{"compound": "indium zinc oxide (amorphous, 2 In per 1 Zn)", "system": "O atom (bonded to 2 In and 2 Zn; 3.10 Å from the defect) at an O vacancy (charge +2; the missing O was bonded to 1 In and 3 Zn; nearest metals Zn at 1.9 Å, Zn at 2.3 Å, Zn at 2.4 Å, In at 2.5 Å and In at 3.3 Å)", "method": "LAK on r2SCAN geometries", "remark": "such values missed their lab check; a learned potential made the glass", "¹⁷O quadrupole coupling C_Q (eQV_zz/h) [MHz]": 1.43}
{"compound": "indium gallium oxide (amorphous, 2 In per 1 Ga)", "system": "O atom (bonded to 3 In and 1 Ga; 3.32 Å from the defect) at an O vacancy holding two H (charge +2; as one H on metal and a hydroxyl; the missing O was bonded to 2 In and 2 Ga; nearest metals Ga at 1.9 Å, In at 2.2 Å, In at 2.3 Å, Ga at 3.3 Å and Ga at 3.5 Å)", "method": "r²SCAN", "remark": "such values missed their lab check; a learned potential made the glass; the sign means little, as η is near 1", "¹⁷O quadrupole coupling C_Q (eQV_zz/h) [MHz]": 1.91, "asymmetry ηQ of the quadrupole coupling tensor": 0.90}
{"compound": "amorphous mixed oxide of indium, gallium and zinc in the atomic proportions 3:1:2", "system": "O atom (neighbours Ga at 1.93 Å (which has 4 O), Zn at 1.98 Å (4 O), In at 2.27 Å (5 O), In at 2.31 Å (6 O); 2.77 Å from the defect) at an O vacancy (charge +2; the missing O was bonded to 2 In, 1 Ga and 1 Zn; nearest metals In at 1.9 Å, Ga at 2.0 Å, In at 2.6 Å, In at 2.9 Å and Zn at 3.2 Å)", "method": "r²SCAN", "remark": "such values missed their lab check; a learned potential made the glass; includes a lasting rearrangement of the glass", "¹⁷O quadrupole coupling C_Q (eQV_zz/h) [MHz]": 3.06, "asymmetry ηQ of the quadrupole coupling tensor": 0.19}
{"compound": "gallium zinc oxide (amorphous, 2 Ga per 1 Zn)", "system": "O atom (bonded to 3 Ga at 1.83 to 1.98 Å), defect-free, quenched sample 8", "method": "r²SCAN", "remark": "such values missed their lab check; a learned potential made the glass", "¹⁷O quadrupole coupling C_Q (eQV_zz/h) [MHz]": 4.40, "asymmetry ηQ of the quadrupole coupling tensor": 0.73}
{"compound": "amorphous In-Ga-Zn oxide (In:Ga:Zn = 2:3:1)", "system": "O atom (bonded to 2 In and 2 Ga; 3.38 Å from the defect) at interstitial H (charge +1; as a hydroxyl; nearest metals Ga at 2.4 Å, Ga at 2.5 Å, Ga at 2.9 Å, Ga at 2.9 Å and In at 3.4 Å)", "method": "HSE06 on r2SCAN geometries", "remark": "such values missed their lab check; a learned potential made the glass", "¹⁷O quadrupole coupling C_Q (eQV_zz/h) [MHz]": -3.89}
{"compound": "amorphous mixed oxide of indium, gallium and zinc in the atomic proportions 3:1:1", "system": "O atom (bonded to 4 In; 3.22 Å from the defect) at interstitial H (charge -1; as a hydroxyl; nearest metals Zn at 2.5 Å, Ga at 2.7 Å, In at 2.7 Å, Zn at 2.7 Å and In at 2.9 Å)", "method": "LAK on r2SCAN geometries", "remark": "such values missed their lab check; a learned potential made the glass; it may ionize in a larger cell; metals trap two of the electrons, and in HSE06 such forms are almost never as stable as charge +1", "¹⁷O quadrupole coupling C_Q (eQV_zz/h) [MHz]": 1.97}
{"compound": "amorphous mixed oxide of indium, gallium and zinc in the atomic proportions 2:1:3", "system": "O atom (bonded to 2 In and 1 Ga at 1.83 to 2.13 Å), defect-free, quenched sample 3", "method": "r²SCAN", "remark": "such values missed their lab check; a learned potential made the glass", "¹⁷O quadrupole coupling C_Q (eQV_zz/h) [MHz]": 5.53, "asymmetry ηQ of the quadrupole coupling tensor": 0.42}
{"compound": "amorphous mixed oxide of indium, gallium and zinc in the atomic proportions 1:4:1", "system": "O atom (bonded to 2 Ga and 2 Zn at 1.89 to 2.10 Å), defect-free, quenched sample 7", "method": "r²SCAN", "remark": "such values missed their lab check; a learned potential made the glass", "¹⁷O quadrupole coupling C_Q (eQV_zz/h) [MHz]": 3.08, "asymmetry ηQ of the quadrupole coupling tensor": 0.85}
{"compound": "amorphous In-Ga-Zn oxide (In:Ga:Zn = 10:1:1)", "system": "O atom (bonded to 3 In; 2.68 Å from the defect) at an O vacancy holding one H (charge -1; as H on metal; the missing O was bonded to 3 In; nearest metals In at 1.8 Å, In at 2.2 Å, In at 2.2 Å, In at 2.9 Å and In at 3.6 Å)", "method": "LAK on r2SCAN geometries", "remark": "such values missed their lab check; a learned potential made the glass; it may ionize in a larger cell; metals trap two of the electrons, and in HSE06 such forms are almost never as stable as charge +1", "¹⁷O quadrupole coupling C_Q (eQV_zz/h) [MHz]": -2.56}
{"compound": "gallium zinc oxide (amorphous, 5 Ga per 1 Zn)", "system": "O atom (bonded to 3 Ga; 2.73 Å from the defect) at an O vacancy (charge 0; the missing O was bonded to 3 Ga; nearest metals Ga at 1.5 Å, Ga at 1.6 Å, Ga at 2.1 Å, Ga at 3.6 Å and Ga at 3.7 Å)", "method": "HSE06 on r2SCAN geometries", "remark": "such values missed their lab check; a learned potential made the glass", "¹⁷O quadrupole coupling C_Q (eQV_zz/h) [MHz]": 5.61}
{"compound": "indium zinc oxide (amorphous, 1 In per 5 Zn)", "system": "O atom (bonded to 1 In and 3 Zn at 1.96 to 2.22 Å), defect-free, quenched sample 6", "method": "r²SCAN", "remark": "such values missed their lab check; a learned potential made the glass", "¹⁷O quadrupole coupling C_Q (eQV_zz/h) [MHz]": 2.77, "asymmetry ηQ of the quadrupole coupling tensor": 0.35}
{"compound": "indium gallium oxide (amorphous, 3 In per 1 Ga)", "system": "O atom (bonded to 2 In and 2 Ga at 1.89 to 2.27 Å), defect-free, quenched sample 7", "method": "r²SCAN", "remark": "such values missed their lab check; a learned potential made the glass", "¹⁷O quadrupole coupling C_Q (eQV_zz/h) [MHz]": -2.32, "asymmetry ηQ of the quadrupole coupling tensor": 0.59}
{"compound": "amorphous In-Ga oxide (In:Ga = 1:2)", "system": "O atom (bonded to 1 In and 2 Ga; 3.14 Å from the defect) at an O vacancy holding one H (charge -1; as H on metal; the missing O was bonded to 1 In and 3 Ga; nearest metals Ga at 1.4 Å, Ga at 2.0 Å, Ga at 2.3 Å, In at 3.1 Å and Ga at 3.3 Å)", "method": "HSE06 on r2SCAN geometries", "remark": "such values missed their lab check; a learned potential made the glass; metals trap two of the electrons, and in HSE06 such forms are almost never as stable as charge +1", "¹⁷O quadrupole coupling C_Q (eQV_zz/h) [MHz]": -3.92}
{"compound": "amorphous mixed oxide of indium, gallium and zinc in the atomic proportions 3:2:1", "system": "O atom (bonded to 2 In and 2 Ga at 1.85 to 2.42 Å), defect-free, quenched sample 6", "method": "HSE06 on r2SCAN geometries", "remark": "such values missed their lab check; a learned potential made the glass", "¹⁷O quadrupole coupling C_Q (eQV_zz/h) [MHz]": 3.94}
{"compound": "gallium zinc oxide (amorphous, 1 Ga per 2 Zn)", "system": "O atom (bonded to 2 Ga and 1 Zn; 3.99 Å from the defect) at interstitial H (charge -1; as H on metal; nearest metals Zn at 1.6 Å, Zn at 1.8 Å, Ga at 3.2 Å, Ga at 3.4 Å and Zn at 3.5 Å)", "method": "r²SCAN", "remark": "such values missed their lab check; a learned potential made the glass; usually not the lowest form at this charge; includes a lasting rearrangement of the glass", "¹⁷O quadrupole coupling C_Q (eQV_zz/h) [MHz]": 6.24, "asymmetry ηQ of the quadrupole coupling tensor": 0.48}
{"compound": "Ga2O3 in the amorphous phase", "system": "O atom (bonded to 3 Ga at 1.87 to 2.05 Å), defect-free, quenched sample 5", "method": "HSE06 on r2SCAN geometries", "remark": "such values missed their lab check; a learned potential made the glass", "¹⁷O quadrupole coupling C_Q (eQV_zz/h) [MHz]": -4.40}